Calculated properties

formula; system; theory; remark; result
amorphous SiO2 with 4.1 OH per nm²; "reaction WF6 → WF5* + F* at a full inhibitor layer of (dimethylamino)trimethylsilane (bound by SiMe3(NMe2) + H* → SiC3H9* + C2H7N; 2.8 per nm²), less one molecule per cell,, 1.45 nm² cell, gas at 10 Pa"; transition-state theory on HSE06-D3(BJ)//r2SCAN+rVV10; "not checked against measurements; an unconfirmed saddle; one patch of a glass that a learned potential made; the slab has a lower form; with estimated vibrations"; log k (base 10, k in s⁻¹) for the surface reaction from the adsorbed state at 400 °C 5.4
β-Si3N4(0001) with 6.0 OH and 6.0 NH per nm²; "reaction [C4H12NSi]* + Ru(tmm)(CO)3 → [C4H12NSi]Ru(tmm)(CO)2* + CO (Ru(tmm)(CO)3 = tricarbonyl(trimethylenemethane)ruthenium) at a full inhibitor layer of bis(dimethylamino)dimethylsilane (bound by SiMe2(NMe2)2 + H* → SiC4H12N* + C2H7N; 2.0 per nm²), less one molecule per cell,, 1.50 nm² cell, gas at 10 Pa"; transition-state theory on optB88-vdW//r2SCAN+rVV10; "not checked against measurements; an unconfirmed saddle; the slab has a lower form; with estimated vibrations"; log k (base 10, k in s⁻¹) for the surface reaction from the adsorbed state at 250 °C -10.6